Computed values

crystal & space group & theory & result \\
\hline
AlSbSe$_{4}$ & C2/m & r2SCAN+rVV10 & layer work function 6.19 eV; layer thickness between outermost nuclei 3.15 Å; layer spacing in the crystal 6.19 Å; shortest contact between layers 3.71 Å \\
Ni$_{2}$CoSe$_{6}$ & C2/m & r2SCAN+rVV10 & layer work function 5.51 eV; layer thickness between outermost nuclei 2.64 Å; layer spacing in the crystal 5.35 Å; shortest contact between layers 3.14 Å \\
VTeSe4 & C2/m & r2SCAN+rVV10 & layer work function 5.54 eV; layer net moment 1.09 μB per formula unit; layer thickness between outermost nuclei 3.11 Å; layer spacing in the crystal 6.07 Å; shortest contact between layers 3.65 Å \\